Simulation summary

- Hf3Zr3RhBi2 [P-62m, no. 189]: DFT-r2SCAN ε1 at 633 nm 1.3, imaginary part of the dielectric function at 633 nm 21
- LaMg3Rh [P21/m, no. 11]: DFT-r2SCAN ε1 at 633 nm -8.5, imaginary part of the dielectric function at 633 nm 18
- Ba2Pd6Bi [C2/m, no. 12]: DFT-r2SCAN ε1 at 633 nm -1.4, imaginary part of the dielectric function at 633 nm 14
- La3Sc7Pt4 [C2/m, no. 12]: DFT-r2SCAN ε1 at 633 nm -4.3, imaginary part of the dielectric function at 633 nm 18
- SrPdZn2 [Cmcm]: DFT-r2SCAN ε1 at 633 nm -11, imaginary part of the dielectric function at 633 nm 11
- NbMo5 [Cmmm, no. 65]: DFT-r2SCAN ε1 at 633 nm -1.5, imaginary part of the dielectric function at 633 nm 30
- Mg2Ga5Al2 [P-1, no. 2]: DFT-r2SCAN ε1 at 633 nm -26, imaginary part of the dielectric function at 633 nm 26
- ZnAu2GeTe4 [I-42m, no. 121]: r²SCAN+rVV10 ε1 at 633 nm 10, imaginary part of the dielectric function at 633 nm 5.0